Within hybrid DFT (HSE06), AgAs2GaLi4Se (Cccm) is found to have a total magnetic moment per atom of 0.0 μB/atom.

La2TbAu2As4 (P4/nmm) was studied in DFT (r2SCAN) (remark: 4f moments left out), where its total magnetic moment per atom equals 0.0 μB/atom.

Within r2SCAN+U+rVV10, Co4KNa3Ni8O16 (Cmmm) is found to have a total magnetic moment per atom of 0.0 μB/atom.

NaNbO3 (R3c) was studied in DFT-PBEsol, where its total magnetic moment per atom equals 0.0 μB/atom.

Within r2SCAN+rVV10, Nb2O5 (Pmmn) is found to have a total magnetic moment per atom of 0.0 μB/atom.

Within r2SCAN+rVV10, Cs2SbOF5 (Cm) is found to have a total magnetic moment per atom of 0.0 μB/atom.

Within DFT (r2SCAN), HfIrSc2 (Cmcm) is found to have a total magnetic moment per atom of 0.0 μB/atom.

Within DFT (r2SCAN), AsBiO5Si (Cc) is found to have a total magnetic moment per atom of 0.0 μB/atom.